r2SCAN gives YInTeO₆ in P3̄1c an electron mass (in the ab plane) of 0.41 m_e and an electron mass (along c) of 0.48 m_e.

r2SCAN predicts that Cs₂NaRuOF₅ in I4mm has an electron mass (in the ab plane) of 40 m_e and an electron mass (along c) of 22 m_e.

r2SCAN predicts that marcasite FeTe₂ has an electron mass (along b) of 1.2 m_e, an electron mass (along a) of 1.4 m_e and an electron mass (along c) of 1.8 m_e.

r2SCAN+rVV10 gives Cu3P2Se8 in P-3m1 an electron mass (in the ab plane) of 4.3 m_e and an electron mass (along c) of 16 m_e.